DFT results

HSE06 run on orthorhombic Y2Pt3NiGe4 [#21], gallium incorporated on the germanium sublattice (Ga(Ge)) (site 2 of 3), 1 of 12 replaced finished: substitution energy = -0.5 eV
HSE06 run on Zr2Ti3Ni2 [C2/m], Au substituting for Ni, 1 in 8 (remark: doubtful: it includes the strain energy of another functional's geometry) finished: substitution energy = 0.1 eV
PET-MAD-S 1.6 (machine-learned potential) run on tetragonal HfRuGa5 [#123], titanium incorporated on the hafnium sublattice (Ti(Hf)), 1 of 4 replaced finished: substitution energy = 0.2 eV
PBEsol run on hexagonal barium silicide [#191], rubidium incorporated on the barium sublattice (Rb(Ba)), 1 of 12 replaced finished: substitution energy = 1.8 eV